Calculated properties

Task: estimate the PBEsol result for Sn2Ni3Sb2 (C2/m, monoclinic) (remark: without LO-TO splitting).
Answer: highest phonon wavenumber at q = 0 (without LO–TO splitting) 244 cm⁻¹

Task: estimate the PBEsol result for WMoGe2Si2 (P4mm).
Answer: calculated band gap 0.00 eV